With HSE06, we obtain for InGa4N4Sb [Cm, no. 8] a calculated Eg of 0.00 eV.